DFT results

La2NiGa3 in Fmmm
functional: r2SCAN meta-GGA
La 5d PDOS at EF (states/eV/La atom): 1.09
La 4f PDOS at EF (states/eV/La atom): 0.11
Ni 3d PDOS at EF (states/eV/Ni atom): 0.84
Ga 4s PDOS at EF (states/eV/Ga atom): 0.023
Ga 4p PDOS at EF (states/eV/Ga atom): 0.73

monoclinic Hf2Ti3P2 in C2/m
functional: r2SCAN meta-GGA
Hf 5d PDOS at EF (states/eV/Hf atom): 0.54
Ti 3d PDOS at EF (states/eV/Ti atom): 0.99
P 3p PDOS at EF (states/eV/P atom): 0.068

orthorhombic Cu4AuGa in Pmmn
functional: r2SCAN meta-GGA
Cu 3d PDOS at EF (states/eV/Cu atom): 0.10
Au 5d PDOS at EF (states/eV/Au atom): 0.093
Ga 4s PDOS at EF (states/eV/Ga atom): 0.095
Ga 4p PDOS at EF (states/eV/Ga atom): 0.49

MgFeB4 in Pbam
functional: r2SCAN meta-GGA
Fe 3d PDOS at EF (states/eV/Fe atom): 0.061
B 2p PDOS at EF (states/eV/B atom): 0.006

hexagonal LaHg3 in P6_3/mmc
functional: r2SCAN meta-GGA
La 5d PDOS at EF (states/eV/La atom): 1.44
La 4f PDOS at EF (states/eV/La atom): 0.13
Hg 5d PDOS at EF (states/eV/Hg atom): 0.022

orthorhombic Co3Pd5 in Cmmm
functional: r2SCAN meta-GGA
Co 3d PDOS at EF (states/eV/Co atom): 0.78
Pd 4d PDOS at EF (states/eV/Pd atom): 0.42

Ba3Rh7Si2 in R-3m
functional: r2SCAN meta-GGA
Ba 5d PDOS at EF (states/eV/Ba atom): 0.24
Rh 4d PDOS at EF (states/eV/Rh atom): 0.63
Si 3p PDOS at EF (states/eV/Si atom): 0.22

tetragonal TbS2 in P4/nmm
functional: r2SCAN meta-GGA
Tb 5d PDOS at EF (states/eV/Tb atom): 0.026
S 3p PDOS at EF (states/eV/S atom): 0.17

cubic Ca6Mg23 in Fm-3m
functional: r2SCAN meta-GGA
Ca 3d PDOS at EF (states/eV/Ca atom): 0.89

hexagonal Hf4InC3 in P6_3/mmc
functional: r2SCAN meta-GGA
Hf 5d PDOS at EF (states/eV/Hf atom): 0.29
In 5s PDOS at EF (states/eV/In atom): 0.031
In 5p PDOS at EF (states/eV/In atom): 0.14
C 2p PDOS at EF (states/eV/C atom): 0.035

monoclinic HgPu(SO4)2 in C2/m
functional: r²SCAN+rVV10
Hg 5d PDOS at EF (states/eV/Hg atom): 0.002
Pu 6d PDOS at EF (states/eV/Pu atom): 0.040
Pu 5f PDOS at EF (states/eV/Pu atom): 1.06
S 3p PDOS at EF (states/eV/S atom): 0.002
O 2p PDOS at EF (states/eV/O atom): 0.017

Ca3Ir2Ga2 in Pbcm
functional: r2SCAN meta-GGA
Ca 3d PDOS at EF (states/eV/Ca atom): 0.20
Ir 5d PDOS at EF (states/eV/Ir atom): 0.33
Ga 4s PDOS at EF (states/eV/Ga atom): 0.033
Ga 4p PDOS at EF (states/eV/Ga atom): 0.53

monoclinic Pa3Pd2Si4 in C2/m
functional: r2SCAN meta-GGA
Pa 6d PDOS at EF (states/eV/Pa atom): 0.46
Pa 5f PDOS at EF (states/eV/Pa atom): 1.79
Pd 4d PDOS at EF (states/eV/Pd atom): 0.10
Si 3p PDOS at EF (states/eV/Si atom): 0.097

tetragonal TiPd14In in P4/mmm
functional: r2SCAN meta-GGA
Ti 3d PDOS at EF (states/eV/Ti atom): 0.44
Pd 4d PDOS at EF (states/eV/Pd atom): 0.82
In 5s PDOS at EF (states/eV/In atom): 0.084
In 5p PDOS at EF (states/eV/In atom): 0.28

orthorhombic In2Po3 in Imm2
functional: r²SCAN+rVV10
In 5s PDOS at EF (states/eV/In atom): 0.001
In 5p PDOS at EF (states/eV/In atom): 0.00
Po 6p PDOS at EF (states/eV/Po atom): 0.023

rhombohedral Co3Te8 in R-3
functional: r2SCAN meta-GGA
Co 3d PDOS at EF (states/eV/Co atom): 0.25
Te 5s PDOS at EF (states/eV/Te atom): 0.010
Te 5p PDOS at EF (states/eV/Te atom): 0.14

tetragonal BaLaAg2 in P4/mmm
functional: r2SCAN meta-GGA
Ba 5d PDOS at EF (states/eV/Ba atom): 1.33
La 5d PDOS at EF (states/eV/La atom): 1.43
La 4f PDOS at EF (states/eV/La atom): 0.19
Ag 4d PDOS at EF (states/eV/Ag atom): 0.066

tetragonal CeZn2Ga2 in I4/mmm
functional: r2SCAN meta-GGA
Ce 5d PDOS at EF (states/eV/Ce atom): 0.62
Ce 4f PDOS at EF (states/eV/Ce atom): 0.73
Zn 3d PDOS at EF (states/eV/Zn atom): 0.012
Ga 4s PDOS at EF (states/eV/Ga atom): 0.036
Ga 4p PDOS at EF (states/eV/Ga atom): 0.24

tetragonal SrCa4Sn15 in P4/mmm
functional: r2SCAN meta-GGA
Sr 4d PDOS at EF (states/eV/Sr atom): 0.19
Ca 3d PDOS at EF (states/eV/Ca atom): 0.18
Sn 5s PDOS at EF (states/eV/Sn atom): 0.027
Sn 5p PDOS at EF (states/eV/Sn atom): 0.21

hexagonal Y2Rh3Sb in P6_3/mmc
functional: r2SCAN meta-GGA
Y 4d PDOS at EF (states/eV/Y atom): 0.32
Rh 4d PDOS at EF (states/eV/Rh atom): 0.44
Sb 5s PDOS at EF (states/eV/Sb atom): 0.036
Sb 5p PDOS at EF (states/eV/Sb atom): 0.36

cubic SrLa3Sb3 in P2_13
functional: r²SCAN+rVV10
Sr 4d PDOS at EF (states/eV/Sr atom): 0.44
La 5d PDOS at EF (states/eV/La atom): 1.04
La 4f PDOS at EF (states/eV/La atom): 0.11
Sb 5s PDOS at EF (states/eV/Sb atom): 0.007
Sb 5p PDOS at EF (states/eV/Sb atom): 0.11

cubic HfPdPtAl in F-43m
functional: r2SCAN meta-GGA
Hf 5d PDOS at EF (states/eV/Hf atom): 0.73
Pd 4d PDOS at EF (states/eV/Pd atom): 0.33
Pt 5d PDOS at EF (states/eV/Pt atom): 0.31
Al 3p PDOS at EF (states/eV/Al atom): 0.38

tetragonal Zn2Ga2Bi in I4/mmm
functional: r2SCAN meta-GGA
Zn 3d PDOS at EF (states/eV/Zn atom): 0.010
Ga 4s PDOS at EF (states/eV/Ga atom): 0.10
Ga 4p PDOS at EF (states/eV/Ga atom): 0.28
Bi 6s PDOS at EF (states/eV/Bi atom): 0.022
Bi 6p PDOS at EF (states/eV/Bi atom): 0.51

trigonal Ni2ZnSi2 in P-3m1
functional: r2SCAN meta-GGA
Ni 3d PDOS at EF (states/eV/Ni atom): 0.25
Zn 3d PDOS at EF (states/eV/Zn atom): 0.009
Si 3p PDOS at EF (states/eV/Si atom): 0.21